DFT (PBEsol) gives ordered Ba0.5Sr0.5 (Cmmm) a lattice constant a of 4.792 Å, a lattice constant b of 6.739 Å, a lattice constant c of 6.744 Å, a density of 3.430 g/cm³, a mean distance to the nearest neighbour of 4.135 Å and a shortest distance between two atoms of 4.135 Å. DFT (PBE) predicts that tetragonal SrTiO3 (I4/mcm) has a lattice constant a of 5.564 Å, a lattice constant c of 7.900 Å, a density of 4.984 g/cm³, a mean distance to the nearest neighbour of 2.115 Å and a mean distance from Sr to its 12 nearest neighbours of 2.787 Å. As measured, SrTiO3 (I4/mcm) has a = 5.51, c = 7.798 Å (tetragonal, below 105 K). As measured, SrTiO3 (Pm-3m) has a density of 5.13 g/cm³ (synthetic). DFT (PBEsol) gives NbWSe4 (P-6m2) a density of states within about 0.4 eV of the Fermi level of 0.411 states/eV per atom. DFT (LDA) gives a (100)-oriented surface of K2NiAs2 (Cmcm) (6.4-Å-thick slab) an electron affinity of 1.9 eV. DFT (PBE) gives a neutral Li vacancy in LiPt (Pm-3m) (32-atom cell, Pt-rich) a formation energy of 1.0 eV. DFT (LDA) gives Ni4AuCuSn2 (R-3m) a density of states within about 0.4 eV of the Fermi level of 0.563 states/eV per atom. rev-vdW-DF2 predicts that a neutral Fe vacancy (V(Fe)) in filled skutterudite LaFe4P12 (34-atom supercell, referenced to the pure elements) (remark: doubtful: it includes the strain energy of another functional's geometry) has a formation energy of 3.9 eV. DFT (PBE) predicts that a (001)-oriented surface of ordered Hf0.2Ti0.8N (Immm) (22.9-Å-thick slab) has a density of states within about 0.2 eV of the Fermi level of 0.447 states/eV per atom. DFT (r2SCAN) predicts that a neutral Al antisite on the In site (Al(In)) in Al3InPAs3 (Pm) (32-atom supercell, referenced to the pure elements) (remark: doubtful: it includes the strain energy of another functional's geometry) has a formation energy of -0.7 eV. DFT (PBEsol) gives the (001) surface of ZrTi2N3 (Immm) (9.3 Å film) (remark: doubtful: it includes the strain energy of another functional's geometry) a surface energy of 2.9 J/m². DFT (PBE) gives a (0001)-oriented surface of Ni3Sn (P63/mmc) (6.4-Å-thick slab) a work function of 4.7 eV. DFT (PBEsol) predicts that a (11-20)-oriented surface of PdNiSi4 (R-3m) (7.9-Å-thick slab) has a density of states within about 0.2 eV of the Fermi level of 0.287 states/eV per atom.